Simulation summary

We ran PBE on SrTiO3 in P63/mmc (+3.6% biaxial strain in the (0001) plane, other dimensions held) and found that its avg. NN distance r$_{NN}$ is 2.140 angstrom, its distance from strontium to the closest atom in its first coordination shell is 2.703 angstrom and its maximum distance from Sr to its first-shell neighbors is 2.935 angstrom.
We ran PBEsol on ordered Zn$_{0.5}$Hg$_{0.5}$Se$_{0.5}$Te$_{0.5}$ in R3m (-4.5% biaxial strain in the (10-10) plane, other dimensions held) and found that its avg. NN distance r$_{NN}$ is 2.514 angstrom, its distance from zinc to the closest atom in its first coordination shell is 2.462 angstrom and its maximum distance from Zn to its first-shell neighbors is 2.565 angstrom.